Calculated properties

crystal; symmetry; case; functional; remark; calculated Eg [eV]
Ni7Si; #187; -; PBEsol; -; 0.00
W2Ru7Co; #156; applied [1-100]–[0001] shear of +4.5%; HSE06; -; 0.00
Ce2FeGe4; #38; uniaxially strained by +1% along [100]; PBEsol; -; 0.00
Ta5Mn4Ni; P4/mmm; +3% biaxial strain in the (001) plane; PBEsol+DMFT; -; 0.00
ZnSnCl6; #148; -; r2SCAN; -; 2.39
MoTaS4; #187; uniaxially strained by -0.5% along [0001]; r²SCAN-L; -; 0.00
In2Al3NSb4; #160; at the lattice parameters of In2Ga3NSb4; PBEsol; -; 0.00
beta-acetonitrile (MeCN); -; under 2 GPa; HSE06+D3; -; 7.74
MnSnSb2O8; #65; -; HSE06; "not the ground state; doubtful"; 0.63
LaSc2Si4; Immm; -1.5% biaxial strain in the (001) plane, other dimensions held; r2SCAN; -; 0.00
Zr4HfAlN6; #12; under biaxial strain of -0.5% in the (001) plane; r2SCAN; -; 0.00
Sc2MnIr3; P-3m1; -; LDA; -; 0.00
lithium barium orthosilicate (Li2BaSiO4); #121; under biaxial strain of +2% in the (100) plane; TASK; -; 7.14
Mg2Cu3SbO6; #167; -2.4% biaxial strain parallel to (10-10), zero out-of-plane strain; N12-SX; -; 2.77
ordered CuGe0.5Sn1.5O3; #8; -; AM05+U; -; 0.69
C13H6Se12; P-1; on the lattice of C13H6S12; HSE06+D3(BJ); doubtful; 0.51
carbon diselenide (CSe2); #64; -; HSE06+D3; -; 3.22
Ca3AlN3; #63; -; HSE06; -; 1.11
Ta4Ni; #69; -; PBEsol+DMFT; -; 0.00
LiLaTi2O6; #146; -; HSE06; -; 4.27
LaAlS3; #167; -; MN15; doubtful: the cells may differ in a second way, such as a distortion that only some of them made, so their differences needn't come from the stated change; 4.15
Pb4GeS2Se3; #160; -; r2SCAN; -; 0.65
AgYS2O8; C2/m; on the lattice of AgInS2O8; HSE06; -; 5.56
TaVO5; #26; +4.5% biaxial strain parallel to (001), zero out-of-plane strain; HSE06; -; 2.64